Simulation summary

ordered In₀.₂₅Al₀.₇₅P (P4̄3m, no. 215), B_In center, chemically ordered alloy / DD-RSH-CAM / only stable charge: 0.00 e
CdTe, Mn_Cd center / r2SCAN+rVV10 with HSE06 band edges (remark: this method missed its lab check) / only stable charge: 0.00 e
luzonite Ga3AlAs4 (P-43m), Er on Al's site, an ordered alloy / DD-RSH-CAM / only stable charge: 0.00 e
cubic BAs, Kᵢ center / r2SCAN with HSE06 band edges (remark: the carriers may be the host's own; a lower state may be missing; a further charge may be stable) / only stable charge: 1 e
monoclinic As2Se3 (P21/c), P on As's site, on the 4e site with 3 Se neighbours at a mean 2.42 Å / DD-RSH-CAM / only stable charge: 0.00 e
Al8SbAs7 (F-43m), In on Al's site, an ordered alloy, on the 16e site with 4 As neighbours at a mean 2.48 Å / r2SCAN with HSE06 band edges / only stable charge: 0.00 e
ZnTe (F-43m), Cd on Zn's site / DD-RSH-CAM / only stable charge: 0.00 e
Ge4SeS3 (P-1), Ba on Ge's site, an ordered alloy, on the 2i site with 3 S neighbours at a mean 2.44 Å / DD-RSH-CAM / only stable charge: 0.00 e
cristobalite-like GeSe₂ (I4̄2d, no. 122), Liᵢ center / HSE06 (remark: the carriers may be the host's own; a lower state may be missing; a further charge may be stable; this method missed its lab check) / only stable charge: 1 e
rock-salt PbSe, Ca_Pb center / r2SCAN+rVV10 with HSE06 band edges (remark: this method missed its lab check) / only stable charge: 0.00 e
ordered Ga₀.₈₇₅Al₀.₁₂₅As (F4̄3m, no. 216), B_Ga center, ordered alloy, Wyckoff position 4a, coordinated by 4 As at an average distance of 2.46 Å / r2SCAN with HSE06 band edges / only stable charge: 0.00 e